We ran DFT (LDA) on YSc₄N₅(100) surface in I4/m (3.6 Å thin film) and found that its electron affinity is 2.93 eV.
We ran DFT-PBEsol on a Fe(Ni) center in Pd₃Ni in C2/m (1-in-8 replacement) and found that its density of states within about 0.4 eV of the Fermi level is 1.464 states/eV per atom, its spin polarisation near the Fermi level is -38.32 %, its net spin moment of the cell is 15.85 μB and its largest spin moment on one atom is 3.280 μB.
When the (110) surface of Ag8In3 in C2/m (7.4 Å film) is calculated with DFT-HSE06 (remark: doubtful), the density of states within about 0.2 eV of the Fermi level is 0.346 states/eV per atom.
When a neutral V(As) center (site 3 of 3) in Ba₂MgCu₃As₄ in P4̄m2 (supercell size: 30 atoms, reference: pure elements) is calculated with DFT-HSE06 (remark: doubtful: it includes the strain energy of another functional's geometry), the formation energy is 2.98 eV.
As measured, undoped BaTiO3 (P4mm) has a band gap of 3.4 eV (bulk). When a Cu(Ti) center in rhombohedral barium titanate (1-in-9 replacement) is calculated with DFT-r2SCAN, the calculated widest gap near the Fermi level is 1.775 eV and the calculated gap between filled and empty levels is 0.000 eV.
When HfAgCuIn(110) surface in F4̄3m (11.5 Å thin film) is calculated with DFT-r2SCAN, the mean distance to the nearest neighbour is 2.750 Å, the distance between the film's outermost nuclei is 10.23 Å and the shortest distance between two atoms is 2.659 Å.
We ran MS-PBEl on Cd substituting for Al in PtPdAgAl in P4mm (1 in 8) and found that its density of states within about 0.4 eV of the Fermi level is 0.264 states/eV per atom.
When ordered In₀.₂Ga₀.₈As₀.₂Sb₀.₈(100) surface in Imm2 (8.7 Å thin film) is calculated with BEEF-vdW (remark: doubtful: it includes the strain energy of another functional's geometry), the surface energy is 0.47 J/m².
We ran DFT-r2SCAN on a thin film exposing the (100) face of V₃Mo (~9 Å thick ({100} of the parent cubic lattice), outermost V replaced by Cr) (remark: doubtful) and found that its density of states within about 0.2 eV of the Fermi level is 0.881 states/eV per atom, its spin polarisation near the Fermi level is 8.10 % and its largest spin moment on one atom is 3.207 μB.
When SrCa₃Ag₃Pd in Pmm2 is calculated with SOGGA, the density of states within about 0.4 eV of the Fermi level is 0.574 states/eV per atom.
We ran DD-r2SCANH on a neutral Fᵢ center in cubic perovskite CsVF₃ (30-atom supercell) and found that its calculated gap between filled and empty levels is 1.778 eV, its net spin moment of the cell is 1 μB and its largest spin moment on one atom is 2.503 μB.
We ran r2SCAN+D3(BJ) on a neutral Pd vacancy (next to 10 Cu and 2 Pd) in Pd3Cu5 in Cmmm (32-atom cell) and found that its density of states within about 0.4 eV of the Fermi level is 0.414 states/eV per atom.
We ran DFT-HSE06 on a Zn(Li) center in LiLuC₂O₆ in R3̄ (1-in-4 replacement) (remark: doubtful: it includes the strain energy of another functional's geometry) and found that its substitution energy is 5.28 eV.
When a Ga(Au) center in CrPt₆Au in P4/mmm (1-in-4 replacement) is calculated with r2SCAN+rVV10, the substitution energy is -1.83 eV.
When Zr₂ZnAl(010) surface in Amm2 (6.7 Å thin film) is calculated with MACE-MPA-0 (machine-learned potential), the surface energy is 1.59 J/m².
We ran DFT-HSE06 on a Cd(Ga) center in BaSr₂GaO₄F in I4/mcm (1-in-4 replacement) and found that its calculated widest gap near the Fermi level is 4.334 eV, its calculated gap between filled and empty levels is 0.706 eV, its net spin moment of the cell is 1 μB and its largest spin moment on one atom is 0.206 μB.
We ran DFT-r2SCAN on Ru5Pt2 in Immm and found that its calculated band gap is 0.00 eV.
When V₁₆ON in Cmmm is calculated with PET-OMAD-S (machine-learned potential), the volume is 12.1 Å³ per atom.
We ran DFT-PBEsol on YCu2O4 in I41/a and found that its volume is 10.7 Å³ per atom.
We ran HSE06+D3 on NaAlP₂Se₆ in C2 and found that its volume is 24.6 Å³ per atom.
We ran DFT-HSE06 on magnesium selenite(100) surface in Pnma (5.9 Å thin film) and found that its calculated band gap is 4.96 eV.
When a neutral V(Bi) center in CaBi₂O₆ in P4₂/mnm (36-atom supercell) is calculated with LDA (VWN), the net spin moment of the cell is 5 μB and the largest spin moment on one atom is 0.679 μB.
When Co₅Ga₆(001) surface in Immm (6.0 Å thin film) is calculated with SOGGA, the density of states within about 0.2 eV of the Fermi level is 0.747 states/eV per atom.
We ran DFT-PBEsol on a Cl(N) center in tetracobalt nitride in Pm3̄m (1-in-8 replacement) (remark: doubtful) and found that its net spin moment of the cell is 49.44 μB.
We ran DFT (LDA) on marcasite-type ruthenium dinitride(001) surface (6.7 Å thin film) and found that its density of states within about 0.2 eV of the Fermi level is 0.495 states/eV per atom.
We ran PET-OMat-S (machine-learned potential) on Ti8Mo4NiRh3 in Pm-3m and found that its shear modulus (Hill average) is 70.79 GPa, its Young's modulus (Hill average) is 187.5 GPa, its highest zone-centre vibration of the computed cell is 310.1 cm⁻¹, its energy of mixing from Ti2MoNi and Ti2MoRh in the Fm-3m structure is 2.942 meV/atom, its Poisson's ratio (Hill average) is 0.324 and its longitudinal speed of sound in a polycrystal is 5.901 km/s.
We ran DFT-r2SCAN on Sn2Cd6TeSSe6 in Amm2 and found that its mean distance from Te to its 6 nearest neighbours is 3.002 Å.
When a neutral V(B) center in SrRh₂B₂N in I4/mmm (supercell size: 30 atoms, reference: pure elements) is calculated with PET-OMAD-S (machine-learned potential), the formation energy is 4.11 eV.
We ran DFT-r2SCAN on CaCu₃Si₄O₁₂ in Im3̄ and found that its largest spin moment on one atom is 0.690 μB, its Poisson's ratio (Hill average) is 0.225, its longitudinal speed of sound in a polycrystal is 9.929 km/s, its transverse speed of sound in a polycrystal is 5.913 km/s and its elastic Debye temperature is 960.8 K.
We ran r2SCAN+D3(BJ) on ZrVTe₄ in P2/m and found that its lattice constant a is 6.597 Å, its lattice constant b is 3.810 Å, its lattice constant c is 6.685 Å, its density is 6.450 g/cm³, its mean distance to the nearest neighbour is 2.783 Å and its β of the conventional cell is 90.17 °.
We ran DFT-r2SCAN on ordered ZrTa₂MoSi₁.₅Ge₀.₅ in C2 and found that its calculated band gap is 0.00 eV.
We ran DFT-r2SCAN on RhTeS₂(112̄0) surface in R3̄m (8.8 Å thin film) and found that its work function is 4.89 eV.